DFT results

When monoclinic Bi<sub>4</sub>I<sub>2</sub>S (C2/m) is calculated with r²SCAN+D4, the electron density-of-states effective mass is 0.14 mₑ, the smallest vertical gap to the next band up among states near the conduction band edge is 0.54 eV, the smallest principal value of the conduction-band effective mass tensor is 0.13 mₑ, the heaviest principal electron mass is 0.25 mₑ, the splitting between the lowest and next conduction bands at the conduction band minimum is 0.63 eV and the m*<sub>DOS</sub>,h is 0.21 mₑ.

We ran r²SCAN on orthorhombic O<sub>5</sub>SnTi<sub>2</sub> (Pmmn) and found that its electron density-of-states effective mass is 3.18 mₑ, its smallest principal value of the conduction-band effective mass tensor is 0.90 mₑ, its splitting between the lowest and next conduction bands at the conduction band minimum is 0.70 eV, its m*<sub>DOS</sub>,h is 2.32 mₑ, its lowest hole effective mass in any crystal direction is 0.99 mₑ and its largest principal effective mass of holes is 2.83 mₑ.

We ran r²SCAN+rVV10 on CsGeIBr2 (Amm2) and found that its electron density-of-states effective mass is 0.39 mₑ, its smallest principal value of the conduction-band effective mass tensor is 0.05 mₑ, its heaviest principal electron mass is 1.21 mₑ, its splitting between the lowest and next conduction bands at the conduction band minimum is 0.38 eV, its m*<sub>DOS</sub>,h is 0.13 mₑ and its lowest hole effective mass in any crystal direction is 0.06 mₑ.

When hexagonal AsBaLi (P-6m2) is calculated with r²SCAN+rVV10, the electron density-of-states effective mass is 0.29 mₑ, the smallest principal value of the conduction-band effective mass tensor is 0.10 mₑ, the heaviest principal electron mass is 0.56 mₑ, the splitting between the lowest and next conduction bands at the conduction band minimum is 1.70 eV, the m*<sub>DOS</sub>,h is 0.57 mₑ and the lowest hole effective mass in any crystal direction is 0.11 mₑ.

When monoclinic bismuth(III) bromide (C2/m) is calculated with r²SCAN+rVV10, the electron density-of-states effective mass is 0.91 mₑ, the smallest principal value of the conduction-band effective mass tensor is 0.51 mₑ, the heaviest principal electron mass is 3.52 mₑ, the splitting between the lowest and next conduction bands at the conduction band minimum is 0.70 eV, the m*<sub>DOS</sub>,h is 3.09 mₑ and the lowest hole effective mass in any crystal direction is 1.30 mₑ.

When rhombohedral Ba<sub>2</sub>BiBr (R-3m) is calculated with r²SCAN+rVV10, the electron density-of-states effective mass is 1.01 mₑ, the smallest principal value of the conduction-band effective mass tensor is 0.38 mₑ, the heaviest principal electron mass is 0.43 mₑ, the splitting between the lowest and next conduction bands at the conduction band minimum is 2.10 eV, the m*<sub>DOS</sub>,h is 2.99 mₑ and the lowest hole effective mass in any crystal direction is 1.47 mₑ.

When monoclinic AgIP<sub>8</sub> (Pm) is calculated with r²SCAN, the electron density-of-states effective mass is 0.35 mₑ, the smallest principal value of the conduction-band effective mass tensor is 0.13 mₑ, the heaviest principal electron mass is 1.20 mₑ, the splitting between the lowest and next conduction bands at the conduction band minimum is 0.40 eV, the m*<sub>DOS</sub>,h is 1.09 mₑ and the lowest hole effective mass in any crystal direction is 0.14 mₑ.

When tetragonal CaO<sub>5</sub>Zn<sub>4</sub> (I-4) is calculated with r²SCAN, the electron density-of-states effective mass is 0.282 mₑ, the smallest principal value of the conduction-band effective mass tensor is 0.287 mₑ, the heaviest principal electron mass is 0.295 mₑ, the splitting between the lowest and next conduction bands at the conduction band minimum is 4.33 eV, the m*<sub>DOS</sub>,h is 4.879 mₑ and the lowest hole effective mass in any crystal direction is 2.527 mₑ.

We ran r²SCAN+rVV10 on Ba2Si (Pnma) and found that its electron density-of-states effective mass is 0.30 mₑ, its smallest principal value of the conduction-band effective mass tensor is 0.19 mₑ, its heaviest principal electron mass is 0.73 mₑ, its splitting between the lowest and next conduction bands at the conduction band minimum is 0.74 eV, its m*<sub>DOS</sub>,h is 0.65 mₑ and its lowest hole effective mass in any crystal direction is 0.19 mₑ.

We ran r²SCAN+D4 on BiI3 (Pnma) and found that its electron density-of-states effective mass is 1.77 mₑ, its smallest vertical gap to the next band up among states near the conduction band edge is 0.00 eV, its smallest principal value of the conduction-band effective mass tensor is 0.25 mₑ, its heaviest principal electron mass is 4.18 mₑ, its splitting between the lowest and next conduction bands at the conduction band minimum is 0.12 eV and its m*<sub>DOS</sub>,h is 3.87 mₑ.

When trigonal mercury dibromide (P-3m1) is calculated with r²SCAN+D4, the electron density-of-states effective mass is 0.28 mₑ, the smallest vertical gap to the next band up among states near the conduction band edge is 3.56 eV, the smallest principal value of the conduction-band effective mass tensor is 0.29 mₑ, the heaviest principal electron mass is 0.29 mₑ, the splitting between the lowest and next conduction bands at the conduction band minimum is 3.66 eV and the m*<sub>DOS</sub>,h is 4.56 mₑ.

When tetragonal CaFeO<sub>2</sub> (P-42<sub>1</sub>m) is calculated with r²SCAN, the electron density-of-states effective mass is 0.46 mₑ, the smallest principal value of the conduction-band effective mass tensor is 0.22 mₑ, the heaviest principal electron mass is 0.70 mₑ, the splitting between the lowest and next conduction bands at the conduction band minimum is 0.77 eV, the m*<sub>DOS</sub>,h is 12.10 mₑ and the lowest hole effective mass in any crystal direction is 1.32 mₑ.

When trigonal N<sub>2</sub>S<sub>3</sub>Y<sub>4</sub> (P-3m1) is calculated with r²SCAN+rVV10, the electron density-of-states effective mass is 1.60 mₑ, the smallest principal value of the conduction-band effective mass tensor is 0.52 mₑ, the heaviest principal electron mass is 0.68 mₑ, the splitting between the lowest and next conduction bands at the conduction band minimum is 0.74 eV, the m*<sub>DOS</sub>,h is 3.60 mₑ and the lowest hole effective mass in any crystal direction is 1.22 mₑ.

We ran r²SCAN+rVV10 on Hg3Se2Br2 (P-4m2) and found that its electron density-of-states effective mass is 0.07 mₑ, its smallest principal value of the conduction-band effective mass tensor is 0.07 mₑ, its heaviest principal electron mass is 0.12 mₑ, its splitting between the lowest and next conduction bands at the conduction band minimum is 2.40 eV, its m*<sub>DOS</sub>,h is 1.59 mₑ and its lowest hole effective mass in any crystal direction is 0.61 mₑ.

When cubic AlO<sub>2</sub>Tl (Fd-3m) is calculated with r²SCAN, the electron density-of-states effective mass is 4.23 mₑ, the smallest principal value of the conduction-band effective mass tensor is 0.69 mₑ, the heaviest principal electron mass is 0.69 mₑ, the splitting between the lowest and next conduction bands at the conduction band minimum is 1.20 eV, the m*<sub>DOS</sub>,h is 11.17 mₑ and the lowest hole effective mass in any crystal direction is 2.16 mₑ.

We ran r²SCAN+rVV10 on tolovkite (IrSbS) (P213) and found that its electron density-of-states effective mass is 6.58 mₑ, its smallest principal value of the conduction-band effective mass tensor is 1.60 mₑ, its heaviest principal electron mass is 1.60 mₑ, its splitting between the lowest and next conduction bands at the conduction band minimum is 0.30 eV, its m*<sub>DOS</sub>,h is 2.81 mₑ and its lowest hole effective mass in any crystal direction is 0.54 mₑ.

We ran r²SCAN+D4 on tetragonal Br<sub>2</sub>Cd<sub>3</sub>Se<sub>2</sub> (P-4m2) and found that its electron density-of-states effective mass is 0.20 mₑ, its smallest vertical gap to the next band up among states near the conduction band edge is 1.88 eV, its smallest principal value of the conduction-band effective mass tensor is 0.19 mₑ, its heaviest principal electron mass is 0.24 mₑ, its splitting between the lowest and next conduction bands at the conduction band minimum is 2.00 eV and its m*<sub>DOS</sub>,h is 2.51 mₑ.

We ran r²SCAN+rVV10 on cubic Cl<sub>6</sub>Cs<sub>2</sub>CuSb (Fm-3m) and found that its electron density-of-states effective mass is 0.96 mₑ, its smallest principal value of the conduction-band effective mass tensor is 0.38 mₑ, its heaviest principal electron mass is 0.38 mₑ, its splitting between the lowest and next conduction bands at the conduction band minimum is 2.14 eV, its m*<sub>DOS</sub>,h is 1.23 mₑ and its lowest hole effective mass in any crystal direction is 0.46 mₑ.

When cubic INbSe (F-43m) is calculated with r²SCAN, the electron density-of-states effective mass is 3.29 mₑ, the smallest principal value of the conduction-band effective mass tensor is 3.05 mₑ, the heaviest principal electron mass is 3.05 mₑ, the splitting between the lowest and next conduction bands at the conduction band minimum is 0.34 eV, the m*<sub>DOS</sub>,h is 12.32 mₑ and the lowest hole effective mass in any crystal direction is 13.25 mₑ.

When tetragonal AsBa<sub>2</sub>F<sub>2</sub>Mn<sub>2</sub>Sb (P4mm) is calculated with r²SCAN, the electron density-of-states effective mass is 3.20 mₑ, the smallest principal value of the conduction-band effective mass tensor is 1.88 mₑ, the heaviest principal electron mass is 5.71 mₑ, the splitting between the lowest and next conduction bands at the conduction band minimum is 0.12 eV, the m*<sub>DOS</sub>,h is 2.16 mₑ and the lowest hole effective mass in any crystal direction is 0.37 mₑ.

When trigonal In<sub>4</sub>Nb<sub>2</sub>O<sub>7</sub> (P-3m1) is calculated with r²SCAN, the electron density-of-states effective mass is 0.71 mₑ, the smallest principal value of the conduction-band effective mass tensor is 0.37 mₑ, the heaviest principal electron mass is 0.68 mₑ, the splitting between the lowest and next conduction bands at the conduction band minimum is 1.00 eV, the m*<sub>DOS</sub>,h is 0.74 mₑ and the lowest hole effective mass in any crystal direction is 0.50 mₑ.

When monoclinic PdS<sub>4</sub>Zr<sub>2</sub> (Pm) is calculated with r²SCAN, the electron density-of-states effective mass is 0.58 mₑ, the smallest principal value of the conduction-band effective mass tensor is 0.32 mₑ, the heaviest principal electron mass is 1.37 mₑ, the splitting between the lowest and next conduction bands at the conduction band minimum is 0.36 eV, the m*<sub>DOS</sub>,h is 0.93 mₑ and the lowest hole effective mass in any crystal direction is 0.48 mₑ.

We ran r²SCAN+rVV10 on orthorhombic cuprous iodide (Cmcm) and found that its electron density-of-states effective mass is 0.30 mₑ, its smallest principal value of the conduction-band effective mass tensor is 0.19 mₑ, its heaviest principal electron mass is 0.63 mₑ, its splitting between the lowest and next conduction bands at the conduction band minimum is 0.41 eV, its m*<sub>DOS</sub>,h is 0.87 mₑ and its lowest hole effective mass in any crystal direction is 0.24 mₑ. Measurements on CuI (F-43m) find an electron mass of 0.3 m_e (from emission band temperature shift, exciton-electron collision emission) and a hole mass of 1.4 m_e (from emission band temperature shift, exciton-electron collision emission).

When RbAu (Pm-3m) is calculated with r²SCAN+rVV10, the electron density-of-states effective mass is 0.64 mₑ, the smallest principal value of the conduction-band effective mass tensor is 0.25 mₑ, the heaviest principal electron mass is 0.25 mₑ, the splitting between the lowest and next conduction bands at the conduction band minimum is 4.50 eV, the m*<sub>DOS</sub>,h is 0.16 mₑ and the lowest hole effective mass in any crystal direction is 0.17 mₑ.

We ran r²SCAN on rhombohedral CaN<sub>2</sub>Zr (R-3m) and found that its electron density-of-states effective mass is 0.86 mₑ, its smallest principal value of the conduction-band effective mass tensor is 0.31 mₑ, its heaviest principal electron mass is 0.32 mₑ, its splitting between the lowest and next conduction bands at the conduction band minimum is 4.57 eV, its m*<sub>DOS</sub>,h is 0.89 mₑ and its lowest hole effective mass in any crystal direction is 0.43 mₑ.

We ran r²SCAN on triclinic CdO<sub>12</sub>V<sub>4</sub>Zn (P-1) and found that its electron density-of-states effective mass is 7.28 mₑ, its smallest principal value of the conduction-band effective mass tensor is 1.57 mₑ, its heaviest principal electron mass is 8.74 mₑ, its splitting between the lowest and next conduction bands at the conduction band minimum is 0.30 eV, its m*<sub>DOS</sub>,h is 2.65 mₑ and its lowest hole effective mass in any crystal direction is 0.95 mₑ.

We ran r²SCAN on tetragonal Ag<sub>3</sub>BiO<sub>3</sub> (I4<sub>1</sub>) and found that its electron density-of-states effective mass is 2.45 mₑ, its smallest principal value of the conduction-band effective mass tensor is 1.00 mₑ, its heaviest principal electron mass is 2.29 mₑ, its splitting between the lowest and next conduction bands at the conduction band minimum is 0.26 eV, its m*<sub>DOS</sub>,h is 7.26 mₑ and its lowest hole effective mass in any crystal direction is 2.10 mₑ.

When Cu2WS4 (P-42m) is calculated with r²SCAN+D4, the electron density-of-states effective mass is 1.78 mₑ, the smallest vertical gap to the next band up among states near the conduction band edge is 0.46 eV, the smallest principal value of the conduction-band effective mass tensor is 0.81 mₑ, the heaviest principal electron mass is 1.36 mₑ, the splitting between the lowest and next conduction bands at the conduction band minimum is 0.69 eV and the m*<sub>DOS</sub>,h is 2.39 mₑ.

We ran r²SCAN+rVV10 on orthorhombic RbSb (P2<sub>1</sub>2<sub>1</sub>2<sub>1</sub>) and found that its electron density-of-states effective mass is 0.53 mₑ, its smallest principal value of the conduction-band effective mass tensor is 0.25 mₑ, its heaviest principal electron mass is 1.13 mₑ, its splitting between the lowest and next conduction bands at the conduction band minimum is 0.59 eV, its m*<sub>DOS</sub>,h is 1.63 mₑ and its lowest hole effective mass in any crystal direction is 0.42 mₑ.

When Al2SiCN2 (Imm2) is calculated with r²SCAN, the electron density-of-states effective mass is 0.55 mₑ, the smallest principal value of the conduction-band effective mass tensor is 0.30 mₑ, the heaviest principal electron mass is 0.41 mₑ, the splitting between the lowest and next conduction bands at the conduction band minimum is 3.29 eV, the m*<sub>DOS</sub>,h is 1.64 mₑ and the lowest hole effective mass in any crystal direction is 0.28 mₑ.

When cubic K<sub>2</sub>O<sub>3</sub>Sn<sub>2</sub> (I2<sub>1</sub>3) is calculated with r²SCAN, the electron density-of-states effective mass is 2.51 mₑ, the smallest principal value of the conduction-band effective mass tensor is 0.95 mₑ, the heaviest principal electron mass is 0.95 mₑ, the splitting between the lowest and next conduction bands at the conduction band minimum is 0.21 eV, the m*<sub>DOS</sub>,h is 0.26 mₑ and the lowest hole effective mass in any crystal direction is 0.27 mₑ.

We ran r²SCAN on trigonal thallium pyrovanadate (P-3m1) and found that its electron density-of-states effective mass is 3.74 mₑ, its smallest principal value of the conduction-band effective mass tensor is 1.32 mₑ, its heaviest principal electron mass is 8.90 mₑ, its splitting between the lowest and next conduction bands at the conduction band minimum is 0.00 eV, its m*<sub>DOS</sub>,h is 0.71 mₑ and its lowest hole effective mass in any crystal direction is 0.56 mₑ.